HfNb2Sb in Cmcm, no. 63 by r2SCAN+SOC → formation energy per atom -0.34 eV atom⁻¹
Cu2HgGeS2Se2 in Fmm2, no. 42 by LDA (remark: doubtful: it includes the strain energy of another functional's geometry) → formation energy per atom -0.32 eV atom⁻¹
CuMn2Sn2 in Pmma, no. 51 by TPSS (remark: doubtful: it includes the strain energy of another functional's geometry) → formation energy per atom 0.02 eV atom⁻¹
Mg2NiO4 in Cmmm, no. 65 by PBEsol → formation energy per atom -1.99 eV atom⁻¹
VMnRuCo in F-43m by optB86b-vdW (remark: doubtful: it includes the strain energy of another functional's geometry) → formation energy per atom -0.08 eV atom⁻¹
RhCo4 in P-6m2, no. 187 by PET-OMat-S (machine-learned potential) → formation energy per atom 0.04 eV atom⁻¹
GdCuO3 in Pnma, no. 62 by r2SCAN → formation energy per atom -2.21 eV atom⁻¹
Ti2VO6 in Pnnm by PBEsol → formation energy per atom -2.83 eV atom⁻¹
Ni6Cu2SnPb11 in Pm, no. 6 by PBEsol → formation energy per atom 0.10 eV atom⁻¹
BaAu2F12 in P-4m2, no. 115 by r2SCAN+D3(BJ) → formation energy per atom -1.68 eV atom⁻¹
BeAg2SnSe4 in I-42m, no. 121 by PBEsol+D3(BJ) (remark: doubtful: it includes the strain energy of another functional's geometry) → formation energy per atom -0.24 eV atom⁻¹
TaMo3Se4S2Te2 in Cm by PET-OMAD-S (machine-learned potential) (remark: doubtful: it includes the strain energy of another functional's geometry) → formation energy per atom -0.69 eV atom⁻¹
ordered HgS0.4Te0.6 in I-4m2, no. 119 by r2SCAN → formation energy per atom -0.18 eV atom⁻¹
CsBeF3 in P212121 by PET-MAD-S 1.6 (machine-learned potential) (remark: doubtful) → formation energy per atom -3.41 eV atom⁻¹
PtPdV6Ge4 in Pm, no. 6 by MS-PBEl (remark: doubtful: it includes the strain energy of another functional's geometry) → formation energy per atom -0.36 eV atom⁻¹
Pr2Ag2O5 in C2/m, no. 12 by PBEsol → formation energy per atom -2.02 eV atom⁻¹
SnTiS2Te2 in Imm2, no. 44 by PBEsol → formation energy per atom -0.61 eV atom⁻¹
GeSb2Se4 in R3m, no. 160, two-dimensional (2D) nanosheet, 1L by rev-vdW-DF2 → formation energy per atom -0.20 eV atom⁻¹
TiRu3P2 in Pmc21, no. 26 by rMS-RPBEl (remark: doubtful: it includes the strain energy of another functional's geometry) → formation energy per atom -0.77 eV atom⁻¹
SbS2 in C2/m, no. 12, two-dimensional (2D) nanosheet, 1L by rVV10 → formation energy per atom -0.16 eV atom⁻¹
MgPt8 in I4/mmm, no. 139 by PET-OMAD-S (machine-learned potential) → formation energy per atom -0.26 eV atom⁻¹
ordered Cs0.5K0.5CN5O2 in P1, no. 1 by LDA (remark: doubtful: it includes the strain energy of another functional's geometry) → formation energy per atom -0.55 eV atom⁻¹
AuCoS2 in R-3m, no. 166 by SevenNet-0 (machine-learned potential) → formation energy per atom -0.31 eV atom⁻¹
Au6Cu7 in R-3m by LDA (remark: doubtful: it includes the strain energy of another functional's geometry) → formation energy per atom 0.01 eV atom⁻¹
La6SbAs2Br6 in P-31m, no. 162 by rev-vdW-DF2 → formation energy per atom -1.90 eV atom⁻¹
NiCu2Zn3 in P4/mmm, no. 123 by LDA (remark: doubtful: it includes the strain energy of another functional's geometry) → formation energy per atom -0.16 eV atom⁻¹
ScGeO in P4/nmm, no. 129 by mBEEF (remark: doubtful: it includes the strain energy of another functional's geometry) → formation energy per atom -2.22 eV atom⁻¹
Pd8CuGe2 in Immm by HSE06 (remark: doubtful: it includes the strain energy of another functional's geometry) → formation energy per atom -0.47 eV atom⁻¹
ZrOsFeSn in P-43m by r2SCAN → formation energy per atom -0.15 eV atom⁻¹
CaCoNiGe2 in I-4m2, no. 119 by r2SCAN → formation energy per atom -0.49 eV atom⁻¹
NbS2 in R3m by PBEsol (remark: doubtful: it includes the strain energy of another functional's geometry) → formation energy per atom -1.07 eV atom⁻¹; vs expt.: NbS2 (phase not stated): formation enthalpy = -356 kJ/mol (298.15 K)
Ca6SnSiNF in F-43m, no. 216 by PET-MAD-S 1.6 (machine-learned potential) → formation energy per atom -1.34 eV atom⁻¹